Relaxed structures from a DFT study of Cr on Si's site at the 90° Shockley partial in Si (Fd-3m)

They can include metastable forms and reference structures, such as a clean host or a free molecule. Learned potentials proposed many of the starting structures, and made any amorphous part.

The defect in the dipole's cell (CrSi575, net moment 2 μB), relaxed in r2SCAN:
576
Lattice="18.8602 -18.9094 0.0129 21.0645 18.9094 -0.0214 0 0 15.3992" pbc="T T T"
Si 19.638 -16.15 0.023
Si 21.827 -15.351 0.022
Si 15.075 -12.986 0.017
Si 21.736 -12.995 0.015
Si 17.297 -12.197 0.018
Si 23.92 -12.169 0.012
Si 10.553 -9.858 0.017
Si 17.266 -9.831 0.014
Si 23.892 -9.83 0.006
Si 19.492 -9.048 0.012
Si 19.525 -6.687 0.012
Si 28.32 -5.98 0.007
Si 8.257 -5.885 0.012
Si 15.072 -5.891 0.006
Si 21.754 -5.898 0.008
Si 28.335 -3.65 0.006
Si 34.763 -3.593 0.012
Si 8.181 -3.511 0.001
Si 15.171 -3.525 0.004
Si 21.866 -3.539 0.01
Si 3.672 -2.76 0.024
Si 17.446 -2.751 0.005
Si 24.105 -2.751 0.003
Si 17.75 -0.402 0.013
Si 36.611 -0.405 0.019
Si 1.071 0.396 0.04
Si 19.993 0.399 -0.001
Si 34.359 0.377 0.02
Si 20.273 2.749 0.007
Si 34.014 2.739 0.022
Si 7.34 2.788 0.003
Si 13.748 2.895 0.016
Si 22.527 3.538 0.01
Si 15.957 3.609 0.006
Si 36.229 3.558 0.004
Si 29.389 5.798 0.03
Si 16.017 5.945 0.008
Si 22.627 5.898 0.006
Si 18.227 6.716 0.003
Si 24.874 6.665 0.013
Si 31.621 6.653 0.004
Si 24.897 9.035 0.006
Si 18.244 9.063 0.005
Si 13.842 9.833 0.019
Si 27.132 9.819 0.017
Si 20.453 9.851 0
Si 13.81 12.168 0.047
Si 20.414 12.208 -0.001
Si 27.102 12.197 0.004
Si 15.996 12.972 0.001
Si 22.625 12.993 -0.002
Si 22.527 15.352 -0.002
Si 18.071 16.147 0.002
Si 30.534 -2.902 0.054
Si 3.339 -0.401 0.087
Si 7.626 0.425 0.074
Si 29.398 3.387 0.08
Si 30.68 -0.586 0.335
Si 13.351 0.613 0.263
Si 11.137 0.616 1.255
Si 11.719 -3.423 1.807
Si 33.09 -0.498 1.824
Si 10.581 2.867 1.76
Si 16.321 -16.136 1.947
Si 18.524 -15.341 1.948
Si 18.425 -12.984 1.941
Si 25.024 -12.963 1.923
Si 13.92 -12.227 1.942
Si 20.633 -12.195 1.938
Si 13.906 -9.842 1.932
Si 20.601 -9.838 1.934
Si 27.184 -9.824 1.904
Si 29.402 -9.101 1.923
Si 9.434 -9.042 1.945
Si 16.143 -9.048 1.941
Si 22.81 -9.039 1.934
Si 29.388 -6.782 1.928
Si 16.173 -6.675 1.941
Si 22.843 -6.687 1.931
Si 9.435 -6.637 1.932
Si 18.419 -5.9 1.937
Si 25.061 -5.904 1.922
Si 11.687 -5.822 1.87
Si 18.525 -3.537 1.939
Si 25.167 -3.549 1.923
Si 27.393 -2.774 1.945
Si 33.671 -2.793 1.932
Si 14.058 -2.698 1.908
Si 20.777 -2.748 1.928
Si 21.071 -0.399 1.912
Si 23.353 0.38 1.861
Si 37.687 0.41 1.925
Si 23.648 2.731 1.918
Si 4.074 2.759 1.937
Si 16.973 2.759 1.935
Si 19.201 3.549 1.932
Si 25.953 3.461 1.918
Si 32.771 3.452 1.932
Si 6.226 3.605 1.906
Si 12.715 3.73 1.92
Si 26.007 5.844 1.922
Si 32.753 5.844 1.926
Si 19.301 5.905 1.928
Si 12.736 6.037 1.928
Si 14.949 6.746 1.932
Si 21.527 6.696 1.927
Si 8.342 6.763 1.861
Si 28.275 9.014 1.938
Si 14.948 9.075 1.94
Si 21.556 9.056 1.926
Si 23.782 9.84 1.926
Si 17.146 9.858 1.928
Si 17.103 12.204 1.927
Si 23.752 12.206 1.925
Si 19.298 12.995 1.923
Si 25.976 13.004 1.928
Si 19.194 15.346 1.917
Si 21.383 16.144 1.919
Si 21.062 18.503 1.931
Si 31.565 -5.978 1.997
Si 31.524 -3.64 2.034
Si 4.828 -3.538 1.952
Si 7.052 -2.708 1.958
Si 28.033 -0.475 1.95
Si 14.534 -0.371 2.009
Si 4.472 0.411 2.006
Si 16.753 0.404 1.96
Si 30.55 2.487 1.985
Si 28.27 6.608 1.958
Si 6.786 -0.342 2.11
Cr 30.572 0.032 2.542
Si 11.235 -0.341 3.465
Si 26.64 0.316 3.717
Si 34.274 0.376 3.735
Si 9.47 3.681 3.695
Si 26.092 -9.068 3.837
Si 12.779 -9.027 3.849
Si 26.096 -6.739 3.848
Si 12.793 -6.627 3.826
Si 21.859 -3.546 3.846
Si 24.089 -2.758 3.838
Si 10.657 -2.648 3.755
Si 24.376 -0.409 3.795
Si 36.575 -0.405 3.811
Si 34.003 2.74 3.836
Si 13.689 2.783 3.826
Si 22.539 3.535 3.838
Si 36.225 3.548 3.848
Si 22.638 5.899 3.844
Si 9.452 6.006 3.763
Si 24.888 6.671 3.839
Si 11.644 6.772 3.849
Si 18.234 9.045 3.847
Si 24.915 9.049 3.844
Si 20.443 9.84 3.85
Si 20.406 12.197 3.847
Si 27.146 12.245 3.847
Si 22.615 12.983 3.847
Si 22.509 15.341 3.842
Si 18.086 16.155 3.837
Si 19.645 -16.144 3.873
Si 21.832 -15.343 3.873
Si 15.075 -12.996 3.864
Si 21.735 -12.992 3.864
Si 17.297 -12.204 3.866
Si 23.928 -12.195 3.857
Si 10.55 -9.868 3.866
Si 23.892 -9.851 3.855
Si 17.268 -9.84 3.861
Si 19.492 -9.055 3.858
Si 19.525 -6.695 3.855
Si 28.313 -6.036 3.855
Si 15.056 -5.866 3.864
Si 21.75 -5.902 3.853
Si 8.32 -5.805 3.865
Si 28.328 -3.727 3.856
Si 34.778 -3.573 3.857
Si 15.129 -3.489 3.869
Si 8.306 -3.389 3.856
Si 3.647 -2.768 3.866
Si 17.424 -2.739 3.864
Si 3.324 -0.408 3.875
Si 17.732 -0.39 3.918
Si 1.088 0.404 3.853
Si 13.434 0.426 3.901
Si 20.007 0.398 3.865
Si 20.284 2.749 3.851
Si 27.045 2.654 3.866
Si 7.296 2.891 3.858
Si 29.398 3.322 3.908
Si 15.906 3.557 3.854
Si 29.388 5.759 3.888
Si 15.994 5.91 3.854
Si 31.616 6.638 3.854
Si 18.21 6.693 3.85
Si 11.637 9.092 3.854
Si 13.848 9.837 3.866
Si 27.155 9.85 3.851
Si 13.823 12.167 3.886
Si 16.001 12.987 3.851
Si 30.438 -2.783 3.975
Si 7.7 0.6 4.126
Si 29.736 -0.577 4.71
Si 9.905 0.605 5.126
Si 27.574 -0.648 5.623
Si 10.448 2.849 5.628
Si 11.708 -3.432 5.74
Si 33.408 -0.413 5.743
Si 23.338 0.397 5.739
Si 37.696 0.404 5.732
Si 8.358 6.747 5.712
Si 16.307 -16.146 5.798
Si 18.513 -15.354 5.8
Si 18.416 -12.995 5.794
Si 25.024 -12.946 5.796
Si 13.945 -12.2 5.788
Si 20.624 -12.209 5.791
Si 20.586 -9.854 5.787
Si 13.917 -9.825 5.773
Si 27.195 -9.829 5.757
Si 22.792 -9.066 5.779
Si 29.401 -9.066 5.79
Si 9.43 -9.048 5.789
Si 16.153 -9.043 5.783
Si 16.182 -6.676 5.778
Si 22.807 -6.723 5.78
Si 29.397 -6.743 5.798
Si 9.431 -6.646 5.787
Si 25.015 -5.96 5.774
Si 31.588 -5.962 5.817
Si 18.427 -5.901 5.779
Si 11.679 -5.83 5.764
Si 4.812 -3.555 5.781
Si 25.064 -3.631 5.777
Si 31.566 -3.627 5.849
Si 18.537 -3.542 5.776
Si 27.269 -2.939 5.772
Si 33.702 -2.773 5.785
Si 7.021 -2.71 5.772
Si 14.018 -2.693 5.818
Si 20.789 -2.748 5.772
Si 21.089 -0.4 5.774
Si 4.31 0.405 5.827
Si 16.597 0.41 5.842
Si 23.622 2.746 5.769
Si 4.079 2.771 5.786
Si 16.962 2.752 5.78
Si 19.198 3.541 5.772
Si 25.903 3.504 5.757
Si 32.865 3.518 5.794
Si 6.236 3.628 5.801
Si 12.662 3.582 5.753
Si 12.706 5.928 5.758
Si 19.299 5.901 5.773
Si 25.988 5.874 5.769
Si 32.788 5.889 5.779
Si 28.249 6.631 5.781
Si 14.916 6.703 5.777
Si 21.529 6.686 5.769
Si 14.932 9.046 5.785
Si 21.555 9.047 5.771
Si 28.266 9.027 5.775
Si 17.139 9.829 5.77
Si 23.783 9.828 5.769
Si 17.107 12.175 5.762
Si 23.747 12.194 5.768
Si 19.297 12.991 5.77
Si 25.969 12.989 5.769
Si 19.198 15.348 5.764
Si 21.391 16.146 5.768
Si 21.098 18.51 5.757
Si 6.521 -0.375 5.886
Si 14.273 -0.333 5.945
Si 30.642 2.683 5.887
Si 31.228 0.382 6.216
Si 9.81 -0.374 7.313
Si 10.404 -2.681 7.598
Si 26.697 0.341 7.588
Si 34.5 0.377 7.642
Si 9.466 3.673 7.587
Si 9.443 5.995 7.639
Si 19.643 -16.149 7.725
Si 21.831 -15.349 7.723
Si 15.074 -12.99 7.719
Si 21.739 -12.992 7.715
Si 17.295 -12.199 7.72
Si 23.924 -12.164 7.712
Si 10.549 -9.862 7.718
Si 17.262 -9.834 7.714
Si 23.898 -9.823 7.707
Si 19.487 -9.051 7.712
Si 12.785 -9.048 7.699
Si 26.105 -9.044 7.683
Si 12.814 -6.663 7.676
Si 19.516 -6.691 7.711
Si 26.123 -6.705 7.697
Si 8.255 -5.884 7.71
Si 15.071 -5.892 7.705
Si 21.742 -5.904 7.706
Si 28.336 -5.941 7.719
Si 28.379 -3.598 7.726
Si 34.801 -3.626 7.684
Si 8.179 -3.511 7.7
Si 15.171 -3.526 7.703
Si 21.843 -3.544 7.707
Si 3.671 -2.762 7.722
Si 17.446 -2.752 7.701
Si 24.075 -2.758 7.699
Si 17.753 -0.402 7.707
Si 24.407 -0.411 7.652
Si 36.712 -0.406 7.682
Si 1.078 0.396 7.744
Si 19.997 0.399 7.685
Si 20.271 2.75 7.701
Si 27.02 2.695 7.67
Si 34.019 2.716 7.722
Si 7.34 2.788 7.702
Si 13.751 2.894 7.714
Si 29.332 3.435 7.736
Si 22.524 3.539 7.696
Si 15.96 3.608 7.703
Si 36.229 3.555 7.713
Si 29.362 5.829 7.716
Si 16.019 5.945 7.701
Si 22.625 5.898 7.699
Si 31.609 6.646 7.701
Si 11.648 6.737 7.678
Si 18.23 6.715 7.699
Si 24.873 6.666 7.698
Si 24.895 9.036 7.699
Si 11.644 9.058 7.684
Si 18.245 9.064 7.699
Si 13.844 9.836 7.708
Si 20.456 9.848 7.697
Si 27.132 9.816 7.703
Si 13.817 12.173 7.73
Si 20.415 12.205 7.695
Si 27.101 12.196 7.697
Si 16.014 12.949 7.686
Si 22.626 12.99 7.696
Si 22.526 15.35 7.695
Si 18.097 16.139 7.692
Si 30.588 -2.844 7.827
Si 3.342 -0.402 7.788
Si 7.623 0.425 7.776
Si 13.357 0.612 7.962
Si 31.14 -0.615 8.382
Si 11.14 0.614 8.953
Si 33.328 -0.603 9.407
Si 11.72 -3.421 9.506
Si 10.583 2.865 9.458
Si 16.326 -16.142 9.649
Si 18.526 -15.344 9.65
Si 18.424 -12.987 9.641
Si 25.024 -12.965 9.623
Si 13.897 -12.251 9.641
Si 20.631 -12.199 9.638
Si 13.893 -9.858 9.631
Si 20.596 -9.842 9.633
Si 27.185 -9.827 9.603
Si 16.132 -9.06 9.64
Si 29.403 -9.107 9.619
Si 9.431 -9.037 9.643
Si 22.804 -9.045 9.633
Si 29.397 -6.789 9.623
Si 16.165 -6.683 9.642
Si 22.829 -6.695 9.63
Si 9.434 -6.634 9.631
Si 18.411 -5.905 9.637
Si 25.043 -5.916 9.621
Si 11.687 -5.82 9.57
Si 25.129 -3.564 9.623
Si 18.515 -3.541 9.64
Si 33.741 -2.896 9.63
Si 20.764 -2.751 9.63
Si 27.343 -2.796 9.647
Si 14.061 -2.697 9.608
Si 21.038 -0.398 9.621
Si 27.577 -0.437 9.589
Si 23.299 0.393 9.579
Si 37.697 0.405 9.634
Si 23.621 2.741 9.62
Si 4.074 2.757 9.638
Si 16.977 2.76 9.634
Si 32.732 3.389 9.633
Si 19.206 3.548 9.632
Si 25.914 3.491 9.618
Si 6.226 3.603 9.607
Si 12.717 3.728 9.618
Si 32.721 5.805 9.623
Si 19.302 5.906 9.628
Si 25.99 5.867 9.623
Si 12.739 6.034 9.625
Si 14.952 6.742 9.626
Si 21.53 6.693 9.628
Si 8.342 6.76 9.56
Si 28.266 9.032 9.634
Si 14.952 9.071 9.63
Si 21.555 9.054 9.627
Si 23.783 9.836 9.626
Si 17.151 9.852 9.626
Si 17.111 12.195 9.625
Si 23.75 12.204 9.626
Si 19.304 12.99 9.623
Si 25.976 12.999 9.627
Si 19.202 15.341 9.618
Si 21.388 16.142 9.62
Si 21.069 18.501 9.638
Si 31.588 -6.022 9.7
Si 31.572 -3.701 9.745
Si 4.825 -3.541 9.652
Si 7.049 -2.709 9.659
Si 14.542 -0.37 9.709
Si 4.464 0.409 9.713
Si 16.765 0.405 9.661
Si 30.379 2.653 9.719
Si 28.25 6.636 9.651
Si 6.781 -0.343 9.812
Si 29.765 0.352 9.965
Si 11.238 -0.341 11.163
Si 34.244 0.342 11.422
Si 9.47 3.678 11.394
Si 26.085 -9.079 11.534
Si 12.777 -9.026 11.548
Si 26.084 -6.753 11.543
Si 12.793 -6.626 11.526
Si 28.299 -6.057 11.541
Si 28.317 -3.752 11.545
Si 21.844 -3.55 11.549
Si 24.068 -2.76 11.543
Si 10.658 -2.647 11.454
Si 24.296 -0.406 11.53
Si 36.552 -0.414 11.508
Si 26.512 0.366 11.496
Si 33.987 2.712 11.533
Si 13.692 2.784 11.526
Si 36.211 3.536 11.54
Si 9.451 6.001 11.461
Si 11.645 6.764 11.547
Si 11.639 9.082 11.55
Si 27.144 12.246 11.549
Si 22.506 15.34 11.549
Si 18.097 16.148 11.543
Si 19.644 -16.149 11.575
Si 21.831 -15.346 11.573
Si 15.066 -13.006 11.561
Si 21.733 -12.996 11.563
Si 17.289 -12.212 11.563
Si 23.925 -12.2 11.557
Si 10.548 -9.864 11.563
Si 23.886 -9.857 11.553
Si 17.263 -9.847 11.56
Si 19.487 -9.06 11.558
Si 19.519 -6.699 11.556
Si 15.055 -5.866 11.565
Si 21.742 -5.905 11.553
Si 8.319 -5.803 11.565
Si 34.806 -3.609 11.581
Si 15.13 -3.488 11.571
Si 8.306 -3.388 11.555
Si 3.645 -2.771 11.57
Si 17.424 -2.738 11.569
Si 3.313 -0.411 11.584
Si 17.736 -0.389 11.629
Si 1.072 0.398 11.571
Si 13.437 0.427 11.6
Si 20.012 0.398 11.589
Si 26.988 2.696 11.577
Si 20.284 2.751 11.559
Si 7.296 2.888 11.557
Si 22.538 3.536 11.555
Si 15.908 3.559 11.554
Si 29.356 5.834 11.604
Si 15.995 5.912 11.554
Si 22.636 5.901 11.552
Si 31.61 6.642 11.554
Si 18.211 6.694 11.553
Si 24.886 6.673 11.554
Si 18.233 9.047 11.552
Si 24.913 9.051 11.55
Si 13.856 9.808 11.565
Si 20.444 9.839 11.553
Si 27.153 9.852 11.558
Si 13.84 12.127 11.587
Si 20.404 12.197 11.552
Si 16.012 12.958 11.562
Si 22.613 12.982 11.55
Si 30.453 -2.892 11.665
Si 29.315 3.443 11.656
Si 7.701 0.598 11.826
Si 29.864 -0.647 12.114
Si 9.907 0.605 12.825
Si 27.708 -0.628 13.231
Si 10.448 2.849 13.328
Si 11.709 -3.431 13.44
Si 27.287 -2.912 13.447
Si 8.356 6.74 13.411
Si 16.296 -16.151 13.493
Si 18.506 -15.358 13.496
Si 18.412 -12.998 13.491
Si 25.022 -12.95 13.495
Si 13.944 -12.199 13.484
Si 20.621 -12.21 13.489
Si 20.586 -9.854 13.485
Si 13.918 -9.823 13.471
Si 27.19 -9.838 13.454
Si 22.793 -9.064 13.477
Si 29.397 -9.081 13.484
Si 9.43 -9.045 13.491
Si 16.153 -9.042 13.482
Si 29.39 -6.763 13.485
Si 16.184 -6.675 13.479
Si 22.812 -6.718 13.478
Si 9.432 -6.644 13.486
Si 25.021 -5.95 13.467
Si 31.594 -6.024 13.515
Si 18.429 -5.901 13.481
Si 11.68 -5.828 13.464
Si 31.567 -3.707 13.529
Si 4.812 -3.556 13.484
Si 25.079 -3.615 13.468
Si 18.539 -3.541 13.481
Si 33.682 -2.793 13.482
Si 7.022 -2.711 13.473
Si 14.018 -2.692 13.518
Si 20.791 -2.747 13.482
Si 21.101 -0.4 13.506
Si 33.38 -0.433 13.458
Si 4.311 0.404 13.528
Si 16.595 0.412 13.547
Si 23.359 0.393 13.506
Si 37.632 0.391 13.458
Si 23.626 2.745 13.49
Si 30.629 2.714 13.549
Si 4.078 2.768 13.485
Si 16.96 2.755 13.484
Si 19.197 3.542 13.479
Si 25.907 3.503 13.505
Si 32.861 3.523 13.483
Si 6.235 3.625 13.501
Si 12.662 3.582 13.453
Si 12.705 5.927 13.46
Si 19.299 5.902 13.477
Si 25.989 5.874 13.49
Si 32.787 5.893 13.475
Si 28.244 6.647 13.52
Si 14.917 6.699 13.481
Si 21.528 6.687 13.476
Si 14.933 9.04 13.494
Si 21.555 9.048 13.475
Si 28.264 9.038 13.492
Si 17.138 9.83 13.48
Si 23.782 9.828 13.476
Si 17.104 12.176 13.484
Si 23.747 12.195 13.472
Si 19.293 12.994 13.477
Si 25.969 12.988 13.473
Si 19.194 15.352 13.478
Si 21.385 16.146 13.477
Si 21.057 18.507 13.474
Si 6.522 -0.377 13.586
Si 14.271 -0.331 13.647
Si 31.175 0.4 13.681
Si 9.812 -0.374 15.012
Si 10.405 -2.682 15.298
Si 26.936 0.275 15.343
Si 9.466 3.673 15.287
Si 9.442 5.995 15.339
Si 26.098 -9.056 15.38
Si 12.789 -9.045 15.398
Si 12.816 -6.661 15.375
Si 26.109 -6.721 15.392
Si 24.548 -0.42 15.372
Si 27.087 2.652 15.384
Si 11.647 6.738 15.379
Si 11.64 9.06 15.386
